First-principles data

When the gas-phase oxidative addition of Cl2 to Rh(Me-amd)(CO)2, giving Rh(Me-amd)Cl2(CO)2 (Me-amd: N,N'-dimethylacetamidinate) is calculated with ωB97X-D3(BJ), the Hirshfeld charge of Rh in the first reactant is 0.22 e, the d(Cl–Cl) of the reacting bond in the second reactant is 1.98 angstrom, the Mayer bond order of the reacting Cl–Cl bond in the second reactant is 1.10 and the Hirshfeld charge q(Cl) at the reaction centre of the second reactant is 0 e.